Calculated properties

## interstitial H near the interface of SiO2 on the polar faces of 4H-SiC (model 3), 1.4 Å into the amorphous SiO2 from interface 1, the Si face, (0001), of 4H-SiC against SiO2, bonded to 1 C at charge +1, bonded to 1 C at charge -1
TASK results
remark: one site in one model; its rebonding leaves an atom further out short of a bond; the same calculation in HSE06 missed its lab check
effective correlation energy U (charge 0): 0.69 eV